DFT results

DFT (r2SCAN) run on SrCO3 (strontium carbonate) [#160], uniaxial strain ε = +2% along [1-100] finished: εs = 8.2; vs experiment: unstrained SrCO3 (phase not stated): static permittivity = 8.85 (291 K, at 0.2 MHz)